formula, symmetry, system, functional, remark, magnetic moment [μB per atom]
NiRuF6, P312, -, LDA, -, 0.50
TiCoNiAl, F-43m, -, MVS, doubtful, 0.48
MnAl (manganese aluminum), "Pm3̄m, #221", +2.4% biaxial strain in the (001) plane, r²SCAN, -, 1.63
Pu-Rh-In compound Pu₂Rh₂In, "P4/mbm, #127", -, PBEsol+SOC, -, 1.75